DFT results

Task: estimate the DFT-PBEsol result for Sr$_{3}$Sc$_{2}$Cu$_{2}$O$_{5}$Se$_{2}$ in I4/mmm, #139.
Answer: electron effective mass m* 0.29 mₑ

Task: estimate the DFT-HSE06 result for RbBiCl$_{3}$F in Cm, #8.
Answer: electron effective mass m* 0.52 mₑ

Task: estimate the vdW-DF-cx result for Sc2SSe2 in Immm.
Answer: electron effective mass m* 0.43 mₑ

Q: What does DFT-r2SCAN give for AgAlSTe in Cc, #9?
A: The electron effective mass m* is 0.18 mₑ.

Task: estimate the DFT-r2SCAN result for B$_{4}$NPAs$_{2}$ in P-4m2, #115.
Answer: electron effective mass m* 0.32 mₑ

Q: What does DFT-HSE06 give for ZnCdHgSe$_{2}$Te in Cm, #8?
A: The electron effective mass m* is 0.06 mₑ.

Task: estimate the DFT-r2SCAN result for Ba$_{4}$S$_{3}$O in C2/m, #12.
Answer: electron effective mass m* 0.60 mₑ

Task: estimate the r2SCAN+D3(BJ)-ATM result for ordered Cs$_{0.5}$Rb$_{0.5}$LiHgS$_{2}$ in Cmm2, #35.
Answer: electron effective mass m* 0.58 mₑ

Task: estimate the DFT-PBEsol result for Na3BiS4 in I-42m.
Answer: electron effective mass m* 0.55 mₑ

Task: estimate the DFT-PBEsol result for CdTa$_{2}$O$_{6}$ in Imm2, #44 (remark: doubtful).
Answer: electron effective mass m* 0.55 mₑ

Q: What does DFT-HSE06 give for Sr$_{2}$PbS$_{3}$ in P-3m1, #164?
A: The electron effective mass m* is 0.33 mₑ.

Q: What does DFT-r2SCAN give for Ag$_{2}$CdGeS$_{2}$Se$_{2}$ in Fmm2, #42?
A: The electron effective mass m* is 0.10 mₑ.

Q: What does DFT-HSE06 give for MgYNO in Pmc2$_{1}$, #26?
A: The electron effective mass m* is 0.32 mₑ.

Task: estimate the DFT (LDA) result for CdIn2S4 in I-4 (on the lattice of CdGa2S4).
Answer: electron effective mass m* 0.14 mₑ
Experimentally, unstrained CdIn2S4 (Fd-3m) has an electron mass of 0.17 m_e (Faraday effect).

Q: What does r2SCAN+D3(BJ) give for Ca$_{3}$Zn$_{3}$S$_{5}$Se in P3m1, #156?
A: The electron effective mass m* is 0.24 mₑ.

Task: estimate the DFT-PBEsol result for Ag$_{3}$NbSe$_{3}$Te in R3m, #160.
Answer: electron effective mass m* 1.12 mₑ